With DFT-r2SCAN, we obtain for intermetallic TiRhPtIn in I4̄m2 a cell volume per atom of 15.9 Å³ per atom.
With DFT-PBEsol, we obtain for Sc2AlN3 in C2/m (on the lattice of Sc2GaN3) a calculated bandgap of 0.30 eV.
With DFT-PBEsol, we obtain for intermetallic Pt₃Au₂ in R3̄m (remark: without LO-TO splitting) a highest Γ-point phonon frequency of 175 cm-1.
With WC, we obtain for LaYO₃ (lanthanum yttrium oxide) in P6̄m2 a calculated minimum direct energy gap of 2.140 eV.
With DFT-HSE06, we obtain for AlInB₂SbP₃ in Pmm2 an E_form of -0.01 eV/atom.
Calculations on YSc₂In₃Te₆ (yttrium scandium indium telluride) in C2/m with DFT (LDA) (remark: doubtful: it includes the strain energy of another functional's geometry) yield an E_form of -0.84 eV/atom.
With DFT (LDA), we obtain for zinc-blende InP in F4̄3m a calculated bandgap of 0.56 eV. As measured, it has a band gap of 1.35 eV (cubic (-43m)).
Calculations on intermetallic NbWIrCu in Pmm2 with DFT-HSE06 yield a calculated bandgap of 0.00 eV.